Calculated properties

Formula; Symmetry; Method; Remark; Result
Ge2SbAsTe5; No. 156; rev-vdW-DF2; -; "lattice constant a 4.213 Å; c-axis length 16.85 Å; calculated density 6.282 g/cm³; mean NN distance 2.959 Å"
Sc3GaN4; R-3m; optB88-vdW; doubtful: it includes the strain energy of another functional's geometry; formation enthalpy -1.66 eV per atom